MgAu₃ in Pm-3m, No. 221 by G₀W₀@r²SCAN => excited-electron lifetime at 2 eV from one-shot GW 13.0 fs, hot-electron inelastic mean free path at 2 eV calculated with G0W0 15.8 nm, hot-electron inelastic mean free path at 5 eV calculated with G0W0 4.1 nm, G0W0 quasiparticle lifetime of holes 2 eV below the Fermi level 17.4 fs, hole λ_inel (2 eV, G₀W₀) 13.0 nm
InZr₂Te₄ in P2/m, No. 10 by r²SCAN => mass density 5.62 g/cc, formation energy with respect to competing phases 35 meV per atom, atomization energy per atom 4.15 eV per atom, density of states at the Fermi level 0.40 per eV per atom
Cr₆O₁₁ in P-1, No. 2 by r²SCAN+U => phonon mean free path at 50% cumulative lattice thermal conductivity at 300 K (BTE, r2SCAN+U) 83.9 nm, four-phonon contribution to the total scattering rate of heat-carrying phonons at 300 K (BTE, r2SCAN+U) 2.0 %, κ_L/κ_L,bulk for 50 nm grains at 300 K (r2SCAN+U) 42.1 %
tetradymite-type Sb₂Te₂Se in R-3m, No. 166 by r²SCAN+D4 => net magnetization 0.0 μ_B/atom
ZrSiO₄ in I4₁/amd, No. 141 by HSE06 => computed direct gap E_g^dir 6.73 eV
CuMg₂GaS₄ in I-42m, No. 121 by r²SCAN => incompressibility 70 GPa
AuGeTe in Pca21 by r²SCAN+rVV10 => incompressibility 82 GPa
Sr₂Rh₁₂Si₇ in P-6, No. 174 by r²SCAN => average interband ε_2 from 800 to 2500 nm 42.8, volume-normalized absorption cross-section of a small spherical particle in water, averaged over λ = 700–1350 nm 4.7 μm² per μm³, volume-normalized absorption cross-section of a small spherical particle in water, averaged over λ = 400–700 nm 16.1 μm² per μm³
Ni₅Ge in Cmmm, No. 65, start: r²SCAN by G₀W₀@r²SCAN => λ_maj/λ_min for electrons at 2 eV (G0W0) 2.6
Ca2AlTaO6 in P21/c by Boltzmann equation in r²SCAN => relative coherence contribution to the lattice thermal conductivity at 300 K (BTE, r2SCAN) 9.40 %, κ_ph anisotropy ratio (max/min, 300 K, r2SCAN-BTE) 1.11, r2SCAN BTE phonon thermal conductivity κ_ph in the direction of poorest heat conduction at 300 K 6.18 W/(m·K), ⟨Γ/ω⟩ (phonon BTE, r2SCAN, 300 K) 1.82 %, average lattice thermal conductivity at 300 K (r2SCAN) 6.47 W/(m·K)
Y₂Ir₂In in Immm, No. 71 by G₀W₀@r²SCAN => excited-electron lifetime at 2 eV from one-shot GW 5.2 fs, hot-electron inelastic mean free path at 2 eV calculated with G0W0 2.0 nm, hot-electron inelastic mean free path at 5 eV calculated with G0W0 0.5 nm, G0W0 quasiparticle lifetime of holes 2 eV below the Fermi level 5.8 fs, hole λ_inel (2 eV, G₀W₀) 1.5 nm
In₂TeSe₄ in C2/m, No. 12 by HSE06 => computed direct gap E_g^dir 1.78 eV